Simulation summary

monoclinic HfO$_2$, vacancy–Nb complex ($\mathrm{V_{O}}$–$\mathrm{Nb_{Hf}}$), charge -2, spin 1/2, on the O site with 4 Hf at a mean 2.20 Å, about C1 symmetry, nucleus: O with 3 Hf at 2.12 to 2.15 Å and 1 Nb at 2.26 Å, 2.26 Å from the atom with the most spin by r2SCAN on HSE06 geometries -> oxygen-17 quadrupole coupling constant (QCC) -0.71 MHz, spin density integrated over the atom's Voronoi cell 0.046 electrons
Au atom dissolved interstitially in amorphous Pd$_{80}$Si$_{20}$, relaxed from the largest voids, mean over sites by RPBE on r2SCAN geometries (remark: not checked against measurements; a learned potential made the glass) -> solution energy with respect to elemental bulk Au 0.74 eV
alpha-Al$_2$O$_3$, Pb substituting for Al ($\mathrm{Pb_{Al}}$), charge 0, spin 1/2, about C3 symmetry, nucleus: O with 4 Al at 1.81 to 2.01 Å, 4.21 Å from the atom with the most spin, mean of 3 alike by r2SCAN on HSE06 geometries (remark: the sign means little, as η is near 1) -> oxygen-17 quadrupole coupling constant (QCC) -2.14 MHz
hydroxylated ($\bar{1}$11) face of monoclinic-phase ZrO$_2$ bearing 4.5 bridging OH groups per square nanometer, surface O atom (bonded to 3 Zr, and to Hf of the adsorbate; 0.8 Å below the adsorbate-free surface's top heavy atom) beside intact adsorbed HfCp(NMe2)3, coverage 0.75 per nm² by r2SCAN+rVV10 (remark: partly dissociated, with a bond stretched by over 18%; at best metastable, as a reacted form is lower; a bond of the surface opens) -> shortest O–Zr bond length 2.20 Å, longest O–Zr bond length 2.32 Å, interatomic distance of the O-Hf bond (substrate to adsorbate) 2.34 Å
monoclinic (P21/c) ZrO2 with Ba on 6.25% of the cation sites and Ta on 12.5% of the cation sites, stress-free, one quasi-random Zr26Ta4Ba2O64 cell by DFT (r2SCAN) -> tr(ε^S)/3 (static, relative) 22.8, lowest principal clamped static permittivity ε^S 18.3, median principal value of the static relative permittivity tensor, constant strain 23.8, largest principal static dielectric constant at fixed strain 26.2
Ga-Zn-O in the amorphous phase (Ga:Zn at. ratio 1:1), O atom (neighbours Ga at 1.82 Å (which has 4 O), Zn at 1.89 Å (3 O), Ga at 1.91 Å (4 O); 2.81 Å from the defect) at an O vacancy (charge 0; the missing O was bonded to 2 Ga and 1 Zn; nearest metals Zn at 1.4 Å, Ga at 1.7 Å, Ga at 3.0 Å, Ga at 3.1 Å and Ga at 3.4 Å) by r2SCAN with a full core hole (remark: such values missed their lab check; a learned potential made the glass) -> defect-induced shift of the same atom's O K-edge onset -0.13 eV, shift in the center of gravity of the O K-edge absorption relative to the same atom without the defect 0.05 eV
reaction Al(CH$_3$)$_3$I* → Al(CH$_3$)$_3$* + I* on Al-terminated D023-ZrAl$_3$(110) by harmonic transition-state theory on RPBE//rev-vdW-DF2 (remark: an adsorbate has partly split; only an estimate, as no saddle converged) -> log₁₀ of the forward rate constant k$_f$ (s⁻¹) at 200 °C 11.9, log₁₀ of the forward rate constant k$_f$ (s⁻¹) at 300 °C 12.1, log₁₀ of the forward rate constant k$_f$ (s⁻¹) at 400 °C 12.2
HF/H$_3$O⁺ cleavage of the Si-O bond in Si(CH$_2$OH)(OH)$_2$-OSiH$_3$, a cluster model of a low-k film or silane monolayer, in aqueous solution, 3 further explicit waters, etchant at 1 mol/L, its parts already together, associative path by LC-ωPBE-D3(BJ)/SMD//B3LYP-D4 (remark: this method missed its lab check) -> complexation free energy at 25 °C (reactant complex minus separated reactants) 14.5 kJ mol⁻¹, activation free energy ΔG‡ from the isolated reactants to TS1 at 25 °C (H transfer with formation of the Si-F bond) 49.7 kJ mol⁻¹, free energy of intermediate 1 (adduct) at 25 °C with respect to the separated reactants 43.5 kJ mol⁻¹, free energy of intermediate 2 (an adduct) with respect to the isolated reactants at 25 °C 29.9 kJ mol⁻¹, free energy of the product complex with respect to the isolated reactants at 25 °C 15.0 kJ mol⁻¹